Computed values

At the SOGGA11 level, beta-diplutonium trioxide (+3.6% uniaxial strain along [11-20], other dimensions held) shows a net spin moment of 2.00 μ_B/atom.
At the LDA level, V2Se3 [R-3] shows a net spin moment of 0.19 μ_B/atom.
At the r²SCAN level, Co9FeTi2 [P4/mmm] (remark: doubtful) shows a net spin moment of 1.18 μ_B/atom.
At the HSE level, CdGaFe6 [P4/mmm] (remark: doubtful: it relaxed to a cell whose proportions differ from the given one's by over 8%) shows a net spin moment of 2.21 μ_B/atom.
At the GGA-PBEsol level, Al3Co4Ti [I4/mmm] (at 6 GPa) shows a net spin moment of 0.09 μ_B/atom.
According to r²SCAN, Ag2Co3Mo2 [R3m] (on the lattice of Ti2Co3Ag2) has a net spin moment of 0.75 μ_B/atom.
At the LDA level, InFe6Sb [P4/mmm] (+3.6% biaxial strain in the (001) plane, other dimensions held) shows a net spin moment of 1.64 μ_B/atom.
As measured, Pt3Mn (Pm-3m) has a saturation moment per atom of 1.03 μB (Cu3Au type, 77 K). According to HSE, L12 Pt3Mn [Pm-3m] has a net spin moment of 1.27 μ_B/atom.
At the r²SCAN level, Ba2Fe2O5 [P4/mmm] (spins up-up-down-down) shows a net spin moment of 0.00 μ_B/atom.
According to r²SCAN, Pt9MnNb2 [P4/mmm] has a net spin moment of 0.42 μ_B/atom.
According to HSE, Cu3CoPt4O8 [R-3m] (remark: doubtful) has a net spin moment of 0.01 μ_B/atom.
According to PBEsol+SOC, TaRhCoPt [Pmmm] has a net spin moment of 0.17 μ_B/atom.
According to r²SCAN, In3NiCo2 [P4/mmm] has a net spin moment of 0.33 μ_B/atom.
According to r2SCAN+D3(BJ), TiNb3S4Se4 [P3m1] (at 6 GPa) (remark: doubtful) has a net spin moment of 0.20 μ_B/atom.
At the PBEsol+SOC level, TiCo [Pm-3m] shows a net spin moment of 0.34 μ_B/atom.
According to TASK, InMnAgTe3 [Cm] (spins up-up-down) has a net spin moment of 0.28 μ_B/atom.